We ran HSE06 on substitutional Sn on the P site (SnP) in cubic GaP (charge 0, spin 1/2, about C1 symmetry, nucleus: P with 4 Ga at 2.35 to 2.37 Å, 3.84 Å from the atom with the most spin) (remark: the isotropic part lacks core polarization) and found that its isotropic ³¹P hyperfine coupling constant is 34.4 MHz and its b(³¹P) (A∥ = a + 2b) is 16.1 MHz. We ran PBEsol on HSE06 geometries on substitutional Ga on the P site (GaP) in zincblende InP (charge +3, spin 1/2, about Cs symmetry, nucleus: P with 4 In at 2.56 to 2.59 Å, 3.21 Å from the atom with the most spin, mean of 2 alike) (remark: this charge is never the stable one; the isotropic part lacks core polarization; in a test radical the isotropic part was over 25% off the all-electron value) and found that its isotropic ³¹P hyperfine coupling constant is 113 MHz and its b(³¹P) (A∥ = a + 2b) is 25.4 MHz.